{"formula": "PtB", "sg": "P-1", "xc": "r²SCAN", "bulk modulus [GPa]": 228}
{"formula": "Zn2AgMg8", "sg": "Immm, No. 71", "xc": "r²SCAN", "bulk modulus [GPa]": 49}
{"formula": "strontium chromate", "sg": "P21/c, No. 14", "xc": "r²SCAN", "bulk modulus [GPa]": 61}
{"formula": "Ca2CrRuO6", "sg": "C2/m", "xc": "r²SCAN+U", "bulk modulus [GPa]": 185}
{"formula": "La3AsS6", "sg": "Cmc21, No. 36", "xc": "r²SCAN+rVV10", "bulk modulus [GPa]": 47}
{"formula": "Ga2Hf", "sg": "I41/amd, No. 141", "xc": "r²SCAN", "bulk modulus [GPa]": 115}
{"formula": "SnBaTeO6", "sg": "P312, No. 149", "xc": "r²SCAN", "bulk modulus [GPa]": 94}
{"formula": "Cr2MnSrO8", "sg": "P-3m1, No. 164", "xc": "r²SCAN+U", "bulk modulus [GPa]": 67}
{"formula": "Al3CuPt4", "sg": "I4/mmm, No. 139", "xc": "r²SCAN", "bulk modulus [GPa]": 210}
{"formula": "Zn2LaSrSi2", "sg": "P-3m1, No. 164", "xc": "r²SCAN", "bulk modulus [GPa]": 66}
{"formula": "Cu2Pd9Nb", "sg": "P4/mmm, No. 123", "xc": "r²SCAN", "bulk modulus [GPa]": 184}
{"formula": "Zn11Ca", "sg": "I41/amd, No. 141", "xc": "r²SCAN", "bulk modulus [GPa]": 85}